First-principles data

a Si dangling bond (backed by two O and one Si) with added CH3 near the interface of SiO2 on Si(001) (model 2), 0.9 Å into the amorphous SiO2 from interface 1
functional: HISS
remark: one site in one model; a nearby site is lower; a lower state of another sort isn't counted; the site was built around H, so may be tight; a lower structure may be missing; its depth differs with its charge; not checked against measurements
binding energy (positive if bound) relative to a free CH3 radical (charge 0 before and after): 3.47 eV